First-principles data

According to r²SCAN, orthorhombic dicopper tin trisulfide (Imm2, no. 44) has a 3d orbital population per Cu atom (occupied states) of 9.7, a centroid of the occupied Cu 3d PDOS (EF = 0) of -2.29 eV, a 5s orbital population per Sn atom (occupied states) of 1.3, a centroid of the occupied Sn 5s PDOS (EF = 0) of -9.13 eV, a 5p orbital population per Sn atom (occupied states) of 1.9 and a 3p orbital population per S atom (occupied states) of 4.8.
At the r²SCAN level, tetragonal ordered Ta0.5Nb0.5Pt7 (P4/mmm, no. 123) shows an enthalpy of formation of -0.42 eV per atom.